r2SCAN with HSE06 band edges run on YB12/diamond(001) contact (remark: this method failed its lab check) finished: electron barrier = 4.50 eV, hole barrier = 0.80 eV
r2SCAN with HSE06 band edges run on Hf2Si/Si(001) contact, with Se segregated at the interface (remark: this method failed its lab check) finished: electron barrier = 0.33 eV, hole barrier = 0.79 eV
r2SCAN+rVV10 with HSE06 band edges run on monoclinic MoO2(100) on top of ScAlN2(100) [wurtzite (11-20)] (remark: this method failed a lab check: a barrier's change between two metals on one substrate) finished: electron barrier = 2.55 eV, hole barrier = 1.66 eV
r2SCAN+rVV10 with HSE06 band edges run on TiAl3(001) on top of cubic CdS(100) (remark: this method failed a lab check: a barrier's change between two metals on one substrate) finished: electron barrier = 0.70 eV, hole barrier = 1.41 eV
r2SCAN with HSE06 band edges run on TiRu/ZnTe(110) contact (remark: this method failed its lab check) finished: electron barrier = 0.78 eV, hole barrier = 1.18 eV
r2SCAN with HSE06 band edges run on MgY/AlN(10-10) contact (remark: this method failed its lab check) finished: electron barrier = 2.35 eV, hole barrier = 3.26 eV
r2SCAN+rVV10 with HSE06 band edges run on Ta4N5(001) on top of SiO2(001) (P41212) (remark: this method failed a lab check: a barrier's change between two metals on one substrate) finished: electron barrier = 2.46 eV, hole barrier = 5.10 eV
r2SCAN+rVV10 with HSE06 band edges run on NbPd3(001) on top of AlAs(110) (remark: this method failed a lab check: a barrier's change between two metals on one substrate) finished: electron barrier = 0.51 eV, hole barrier = 1.47 eV
r2SCAN+rVV10 with HSE06 band edges run on 1L antimonene contacted by Au(100) (remark: this method failed a lab check: a barrier's change between two contacts, against spectra) finished: electron barrier = 0.771 eV, hole barrier = 0.698 eV
r2SCAN+rVV10 with HSE06 band edges run on TiC(100) on top of SiSe2(010) (remark: this method failed a lab check: a barrier's change between two metals on one substrate) finished: electron barrier = 0.44 eV, hole barrier = 2.22 eV
r2SCAN with HSE06 band edges run on Cr/AlGaN2(0001) contact (remark: this method failed its lab check) finished: electron barrier = 1.48 eV, hole barrier = 2.70 eV
r2SCAN+rVV10 with HSE06 band edges run on interface between Bi(0001) and ThO2(110) (fluorite type) finished: electron barrier = 4.61 eV
r2SCAN+rVV10 with HSE06 band edges run on 1L InSe contacted by RuAl(110) (remark: the sheet didn't stay whole; this method failed a lab check: a barrier's change between two contacts, against spectra) finished: electron barrier = 0.963 eV, hole barrier = 1.449 eV
r2SCAN+rVV10 with HSE06 band edges run on Nb2B3(010) on top of MgF2(110) (remark: this method failed a lab check: a barrier's change between two metals on one substrate) finished: electron barrier = 2.53 eV, hole barrier = 7.10 eV
r2SCAN+rVV10 with HSE06 band edges run on I4/mmm TiGa3(112) on Pca21 ZrO2(100) (remark: this method failed a lab check: a barrier's change between two metals on one substrate) finished: electron barrier = 1.16 eV, hole barrier = 4.34 eV
r2SCAN+rVV10 with HSE06 band edges run on Ta3AlC2(0001) on top of Cu2ZnGeSe4(101) (remark: this method failed a lab check: a barrier's change between two metals on one substrate) finished: electron barrier = -0.20 eV, hole barrier = 1.00 eV
r2SCAN+rVV10 with HSE06 band edges run on Cu(111) on HfSiO4(100) (zircon structure) finished: electron barrier = 2.69 eV
r2SCAN+rVV10 with HSE06 band edges run on RhTe(10-10) on top of MgSiAs2(101) (remark: this method failed a lab check: a barrier's change between two metals on one substrate) finished: electron barrier = 0.79 eV, hole barrier = 0.97 eV
r2SCAN with HSE06 band edges run on Pt2Si/Si(001) contact finished: electron barrier = 0.57 eV, hole barrier = 0.55 eV; vs experimental value: Pt2Si on Si: Schottky barrier for electrons = 0.78 eV ((100) face, n-type)
r2SCAN with HSE06 band edges run on ScB12 on c-BN(001) (remark: this method failed its lab check) finished: electron barrier = 3.32 eV, hole barrier = 2.46 eV
r2SCAN with HSE06 band edges run on Ta5Si3/Si(001) contact, with Ti segregated at the interface (remark: this method failed its lab check) finished: electron barrier = 0.45 eV, hole barrier = 0.67 eV
r2SCAN+rVV10 with HSE06 band edges run on monolayer α-In2Se3 (octahedral In down) on Au(100) (remark: this method failed a lab check: a barrier's change between two contacts, against spectra) finished: electron barrier = -0.437 eV, hole barrier = 1.974 eV
r2SCAN+rVV10 with HSE06 band edges run on 1L WSe2 contacted by Au(100) (remark: this method failed a lab check: a barrier's change between two contacts, against spectra) finished: electron barrier = 0.893 eV, hole barrier = 0.857 eV
r2SCAN with HSE06 band edges run on ZrNi2Ga/β-Ga2O3(100) contact (remark: this method failed its lab check) finished: electron barrier = 0.11 eV, hole barrier = 4.07 eV